When Ca3O5Si (space group P4/mmm, tetragonal) (NSP calculation) is calculated with r2SCAN, the calculated density is 3.70 g cm⁻³ and the cohesive energy per atom is 5.97 eV atom⁻¹. Measurements on Ca3O5Si (hatrurite, R3m) find a density of 3.02 g/cm³ (X-ray density).

When thallium jarosite (Fe3H6O14S2Tl) is calculated with r2SCAN, the calculated density is 4.03 g cm⁻³, the energy above the lowest-energy combination of other phases is -6 meV/atom and the cohesive energy per atom is 4.30 eV atom⁻¹.